First-principles data

Formula, Symmetry, Method, Square root of the a-axis mean-square displacement of O at 298 K [Å], b-axis RMS displacement of O at 298 K [Å], O c-axis RMS displacement at 298 K [Å], Square root of the a-axis mean-square displacement of N at 298 K [Å], b-axis RMS displacement of N at 298 K [Å], N c-axis RMS displacement at 298 K [Å]
FeC₆H₂O₄N₂·2H₂O, P1̄, r²SCAN+rVV10, 0.143, 0.129, 0.125, 0.125, 0.111, 0.081